DFT results

Within MACE-MPA-0 (machine-learned potential), MnPd5 (Amm2) (-1.5% uniaxial strain along [100]) is found to have an energy relative to the unstrained cell of 2.180 meV/atom and a uniaxial stress, positive in tension of -2.998 GPa.